Computed values

We ran r2SCAN+rVV10 on the (010) surface of BiAsSe (C2/m) (ending in BiAsSe over BiAsSe) and found that its mean tensile surface stress (τ11 + τ22)/2 is 0.0 N/m.